DFT results

r2SCAN predicts that Zr3ZnC (space group Cmmm) has an interband imaginary permittivity ε″ at 0.5 eV of 41, an interband imaginary permittivity ε″ at 0.75 eV of 32, an interband imaginary permittivity ε″ at 1 eV of 26, an interband imaginary permittivity ε″ at 1.25 eV of 26, an interband imaginary permittivity ε″ at 1.5 eV of 26 and an interband imaginary permittivity ε″ at 2 eV of 18.
r2SCAN predicts that Cd4Be3Si3O12S (space group P-43n) has a me* (DOS) of 0.44 m₀, a Nc at 300 K of 7.3e+18 cm⁻³, a splitting between the lowest and second-lowest conduction bands of 1.62 eV, a mh* of 9.5 m₀, a hole DOS effective mass of 21 m₀ and an effective DOS Nv (T = 300 K) of 2.4e+21 cm⁻³.
r2SCAN+rVV10 predicts that CdPSe2S (space group C2/m) has a hole DOS effective mass of 1.9 m₀, an effective DOS Nv (T = 300 K) of 6.7e+19 cm⁻³ and an energy spacing of the two uppermost valence bands of 0.23 eV.
r2SCAN gives Sc5Ti (space group Cmmm) a formation energy from the elements of 0.1 eV/atom.